Simulation summary

Formula & Case & Functional & Remark & log10 of the Ru(0001)/SiOCH uptake rate ratio at 150 °C & log10 of the Ru(0001)/SiOCH uptake rate ratio at 250 °C & log10 of the Ru(0001)/SiOCH uptake rate ratio at 350 °C \\
\hline
adsorbate-free Ru(0001) against model SiOCH (methylated a-SiO$_{2}$, 2.8 Si-bound CH$_{3}$ and 1.4 OH per square nanometre) & initial uptake of RuO4 after the inhibitor trimethylamine (100 Pa; a full layer wherever it stays), p$_{precursor}$ = 10 Pa & transition-state theory on optB88-vdW//r2SCAN+rVV10 (no better than guessing on published processes) & r2SCAN+rVV10 missed its lab check on sticking probabilities; first steps on ideal surfaces, not a film's selectivity; one patch of a glass that a learned potential made; the slab may have a lower form; this approach missed its lab check on selectivity; uptake on Ru(0001) may be too high; uptake on SiOCH may be too low & 12.0 & 10.5 & 9.5 \\